DFT results

r²SCAN predicts that an O vacancy near the Al₂O₃/In-terminated InP(001) interface (5.8 Å into the amorphous Al2O3 from interface 1, the upper cation-terminated (001) face of InP against Al2O3, total charge +1, reaction: H in the O vacancy → the vacancy + H on a nearby anion) (remark: one path at one site in one model; the products have a lower arrangement; only H's modes are counted; not checked against measurements) has a zero-point correction to the forward barrier (with hydrogen) of -0.051 eV, a zero-point correction to the forward barrier (with deuterium) of -0.036 eV, a zero-point correction to the reverse barrier (with hydrogen) of -0.125 eV, a zero-point correction to the reverse barrier (with deuterium) of -0.089 eV, a zero-point correction to the reaction energy (with hydrogen) of 0.074 eV and a zero-point correction to the reaction energy (with deuterium) of 0.052 eV.
r²SCAN gives HfO₂/Si(001) interface with a nearby oxygen vacancy (2.7 Å into the amorphous HfO2 from interface 1, the upper (001) face of Si against HfO2, total charge +2, reaction: H in the O vacancy + H on a nearby anion → the vacancy + H2) (remark: one path at one site in one model; only H's modes are counted; not checked against measurements) a zero-point correction to the forward barrier (with hydrogen) of -0.079 eV, a zero-point correction to the forward barrier (with deuterium) of -0.056 eV, a zero-point correction to the reverse barrier (with hydrogen) of -0.004 eV, a zero-point correction to the reverse barrier (with deuterium) of -0.003 eV, a zero-point correction to the reaction energy (with hydrogen) of -0.075 eV and a zero-point correction to the reaction energy (with deuterium) of -0.053 eV.
rev-vdW-DF2 predicts that the splitting of surface-bound Co(CH₂CHCH₂)(CO)₃ into surface-bound Co(CH₂CHCH)(CO)₃ and H on the Co/Si-terminated (100) face of CoSi already carrying 14.1 adsorbed silicon atoms per square nanometer (cell cross-section 1.56 nm^2) (remark: the surface itself rearranges) has a zero-point correction to the forward barrier of -0.17 eV.
r²SCAN predicts that a regular O atom near the interface of SiO2 on 4H-SiC(1-100) (1.2 Å into the amorphous SiO2 from interface 2, total charge +1, reaction: H in a bond of the channel → H on the interface's O) (remark: one path at one site in one model; the bonds that change differ from those named; only H's modes are counted; not checked against measurements) has a zero-point correction to the forward barrier (with hydrogen) of -0.111 eV, a zero-point correction to the forward barrier (with deuterium) of -0.079 eV, a zero-point correction to the reverse barrier (with hydrogen) of -0.127 eV, a zero-point correction to the reverse barrier (with deuterium) of -0.090 eV, a zero-point correction to the reaction energy (with hydrogen) of 0.016 eV and a zero-point correction to the reaction energy (with deuterium) of 0.011 eV.
r²SCAN gives a Si dangling bond (backed by three O) near the interface of SiO2 on Si0.75Ge0.25(001) strained to Si (3.6 Å into the amorphous SiO2 from interface 2, total charge 0, reaction: Si-H + NH3 → Si-NH2 + H2) (remark: one path at one site in one model; the reactants have a lower arrangement; the products have a lower arrangement; only H's modes are counted; not checked against measurements) a zero-point correction to the forward barrier (with hydrogen) of -0.177 eV, a zero-point correction to the forward barrier (with deuterium) of -0.125 eV, a zero-point correction to the reverse barrier (with hydrogen) of 0.009 eV, a zero-point correction to the reverse barrier (with deuterium) of 0.007 eV, a zero-point correction to the reaction energy (with hydrogen) of -0.186 eV and a zero-point correction to the reaction energy (with deuterium) of -0.132 eV.
r²SCAN gives V_O near the interface of Al₂O₃ with cation-terminated In₀.₅Ga₀.₅As(001) (5.8 Å into the amorphous Al2O3 from interface 1, the upper cation-terminated (001) face of In0.5Ga0.5As against Al2O3, total charge 0, reaction: the O vacancy + H2 → 2 H on its cations) (remark: one path at one site in one model; the H2 is bound to the site; only H's modes are counted, with one too many at the saddle; not checked against measurements) a zero-point correction to the forward barrier (with hydrogen) of -0.042 eV, a zero-point correction to the forward barrier (with deuterium) of -0.030 eV, a zero-point correction to the reverse barrier (with hydrogen) of -0.051 eV, a zero-point correction to the reverse barrier (with deuterium) of -0.036 eV, a zero-point correction to the reaction energy (with hydrogen) of 0.009 eV and a zero-point correction to the reaction energy (with deuterium) of 0.006 eV.
r²SCAN+rVV10 predicts that a regular Al-Sn bond near the interface of amorphous Al2O3 on SnO(001) (0.7 Å into the SnO from interface 1, total charge 0, reaction: Al-Sn + NH3 → Al-NH2 + H-Sn) (remark: one path at one site in one model; may include a change elsewhere in the stack; only H's modes are counted; not checked against measurements) has a zero-point correction to the forward barrier (with hydrogen) of -0.185 eV, a zero-point correction to the forward barrier (with deuterium) of -0.131 eV, a zero-point correction to the reverse barrier (with hydrogen) of -0.051 eV, a zero-point correction to the reverse barrier (with deuterium) of -0.036 eV, a zero-point correction to the reaction energy (with hydrogen) of -0.134 eV and a zero-point correction to the reaction energy (with deuterium) of -0.095 eV.
r²SCAN gives a Ge dangling bond (backed by two Ge and one Si) near the interface of SiO2 on relaxed Si0.25Ge0.75(001) (0.5 Å into the Si0.25Ge0.75 from interface 2, total charge 0, reaction: Ge-H + H′2 → Ge-H′ + HH′) (remark: one path at one site in one model; only H's modes are counted; the same calculation in HSE06 missed its lab check) a zero-point correction to the forward barrier (with hydrogen) of -0.038 eV, a zero-point correction to the forward barrier (with deuterium) of -0.027 eV, a zero-point correction to the reverse barrier (with hydrogen) of -0.110 eV, a zero-point correction to the reverse barrier (with deuterium) of -0.078 eV, a zero-point correction to the reaction energy (with hydrogen) of 0.072 eV and a zero-point correction to the reaction energy (with deuterium) of 0.051 eV.